DFT results

According to PBE, SrGeCrNbO6 (space group F-43m) has a mass density of 5.448 g/cm3, a mean nearest-neighbour (NN) spacing of 2.125 Å, a lattice parameter a of 7.879 Å and an average of the 12 shortest interatomic distances from the Ge site of 2.786 Å. At the r²SCAN level, 1T-HfS2 (space group P-3m1) shows a calculated E_g^dir of 2.151 eV. According to PET-MAD-S 1.6 (machine-learned potential), Ga5AsSb4 (space group R3m) has a mean atomic volume of 28 Å3/atom. According to PBE, potarite (PdHg) (space group P4/mmm, tetragonal) ((001) plane strained biaxially by +1.5%) has an ε_⊥ (normal to the (001) plane) of -2.141 %. According to LDA, dhcp Al (space group P63/mmc) has an average DOS within approximately ±0.2 eV of the Fermi level of 0.402 states/eV per atom and an average Fermi velocity of 13.02 10⁵ m/s. According to PBE, ordered GeS0.5Te0.5 (space group Pm, monoclinic) ((001) plane strained biaxially by +1.6%) has a lowest zone-center optical phonon frequency (negative if imaginary) of 55.38 cm⁻¹. According to PBE+D3(BJ), ordered GaTe0.25Se0.25S0.5 (space group P3m1, trigonal) (-1% [1-100] uniaxial strain) has a mean atomic volume of 24 Å3/atom. At the SCAN level, SrSc2PbO6 (space group P4/mmm, tetragonal) (3 GPa) shows a calculated electronic band gap of 0.0 eV. At the MACE-MPA-0 (machine-learned potential) level, TaMnCoAl (space group F-43m, cubic) (uniaxial [110] strain of +1.5%, laterally clamped) shows a ΔE vs. the undeformed cell of 3.200 meV/atom and a uniaxial stress (tension positive) of 5.109 GPa. At the PBEsol level, PtNiGeSi (space group P21/m) (+1.5% uniaxial strain along [010]) shows a mean atomic volume of 14 Å3/atom. At the LDA level, Sb2S3 (antimony(III) sulfide) (space group C2/m, monoclinic) shows a calculated electronic band gap of 0.4 eV. In experiments on Sb2S3 (orthorhombic, Pnma), the band gap is 1.7 eV (300 K). According to PBE+U, HgCo5F12 (space group Cmmm, orthorhombic) has an E_form of -2.2 eV per atom. At the PBE level, TiTa3NbC5 (space group Imm2) (+1.5% uniaxial strain along [001]) shows a mean atomic volume of 11 Å3/atom. At the PET-OMAD-S+D3(BJ) (machine-learned potential) level, Cu4TiS4 (space group I-42m, tetragonal) ((001) plane strained biaxially by -1.5%) shows a mean atomic volume of 16 Å3/atom. According to SevenNet-l3i5 (machine-learned potential), ordered TiGaSn0.5Ge0.5 (space group P4mm, tetragonal) (-0.5% [110] uniaxial strain) has a ΔE vs. the undeformed cell of 0.122 meV/atom and a uniaxial stress (tension positive) of -0.436 GPa. According to r²SCAN, YInN2 (space group P4/nmm, tetragonal) has a mean atomic volume of 14 Å3/atom. At the HSE06@PBE level, LaAgO2 (space group R-3m) (-1% uniaxial strain along [0001]) shows a calculated electronic band gap of 4.2 eV. According to PBEsol, NaLaTi2O6 (space group Amm2) (+2.4% biaxial strain in the (010) plane) has an average electron effective mass of 0.83 m₀. According to PBE0, Mg2YPO6 (space group Cc, monoclinic) has a calculated electronic band gap of 6.1 eV. At the MACE-MPA-0 (machine-learned potential) level, a sheet of ZnSnI4 shows an E_form of -0.6 eV per atom. At the rev-vdW-DF2 level, Li2Co3F8 (space group R-3m, rhombohedral) shows a mean atomic volume of 11 Å3/atom. According to MACE-MPA-0 (machine-learned potential), MgSnN2 (magnesium tin nitride) (space group R3m, rhombohedral) (cell parameters taken from MgGeN2) (remark: without LO-TO splitting) has an ω_max(Γ) of 709 cm⁻¹. At the HSE06 level, cubic aluminium nitride (space group F-43m, cubic) shows a calculated electronic band gap of 4.6 eV. Experimentally, it has a band gap of 5.34 eV (zincblende). At the SevenNet-l3i5 (machine-learned potential) level, Ta6FeNi (space group Pm-3, cubic) shows a polycrystalline longitudinal sound velocity of 4.509 km s⁻¹, a polycrystalline shear wave velocity of 2.114 km s⁻¹ and a Debye temperature from elastic constants of 276.7 K.